DFT results

We ran DFT (r2SCAN) on rhombohedral VNa₃O₃S (space group R3c, #161) and found that its mean atomic volume is 15.9 Å^3/atom.
We ran r²SCAN+rVV10 on tetragonal HgCsF (space group P4/nmm, #129) and found that its mean atomic volume is 28.0 Å^3/atom.
We ran r²SCAN+rVV10 on monoclinic AgI₈Br (space group C2, #5) and found that its mean atomic volume is 38.1 Å^3/atom.
When tetragonal WVO₄ (space group I4₁md, #109) is calculated with DFT (r2SCAN), the mean atomic volume is 10.9 Å^3/atom.
When monoclinic ZrCaSiO₅ (space group C2/c, #15) is calculated with DFT (r2SCAN), the mean atomic volume is 12.8 Å^3/atom.
We ran DFT (PBE) on tetragonal YB₂Se (space group I4/mmm, #139) and found that its mean atomic volume is 15.7 Å^3/atom.
When orthorhombic ordered Cs₀.₇₅Li₀.₂₅Sn (space group Cmc2₁, #36) is calculated with DFT (r2SCAN), the mean atomic volume is 45.9 Å^3/atom.
When Li2MgGe (space group F-43m) is calculated with DFT (r2SCAN), the mean atomic volume is 16.4 Å^3/atom.
When tetragonal SrLiN (space group P4₂/mmc, #131) is calculated with r²SCANh, the mean atomic volume is 17.9 Å^3/atom.
When rhombohedral ZrHf₂N₂ (space group R-3m, #166) is calculated with DFT (r2SCAN), the mean atomic volume is 14.1 Å^3/atom.
We ran DFT (r2SCAN) on orthorhombic BeK₅O₃I (space group Ima2, #46) and found that its mean atomic volume is 25.4 Å^3/atom.
When orthorhombic Hf₂LuKO₆ (space group Pmn2₁, #31) is calculated with DFT (PBE), the mean atomic volume is 13.2 Å^3/atom.